Computed values

According to r²SCAN, TiCr (space group P21/m) has an atomic volume of 14.9 Å³ per atom.

At the r²SCAN level, La2Pd2Al3 (space group C2/m) shows a bulk modulus B0 of 83 GPa.

At the r²SCAN level, MnNi2Al5 (space group I4/mmm) shows a bulk modulus B0 of 128 GPa.

According to r²SCAN+rVV10, K3P7 (space group P41) has a ΔHf of -0.49 eV per atom.